Computed values

At the r2SCAN+rVV10 level, anti-K2NiF4-type Ca4Sb2O (101) (Ca termination above Sb, from the bulk band edges) shows an IP of 3.25 eV.
According to r2SCAN+rVV10, a random substitutional alloy of PbSe0.257Po0.743 (space group Fm-3m) has a heat of mixing of 19.9 meV/atom, an alloy interaction parameter of 0.209 eV per shared site, a crystal density of 9.19 g/cm^3 and a (V − V_Vegard)/V_Vegard of 1.0 %.
At the DFT-HSE06 level, the (101) surface of Ca3Mn2O6 (space group I4/mmm) (ending in MnO over O, from the bulk band edges) shows an IP of 4.91 eV.
According to DD-RSH-CAM, an aluminum-on-magnesium substitution in ordered Mg0.75Zn0.25O (space group Cm) (site 2a: 0.25 0 0.92) has a (1+/0) thermodynamic transition level above the valence band edge of 6.29 eV and a (1+/0) thermodynamic transition level below the conduction band edge of 0.11 eV.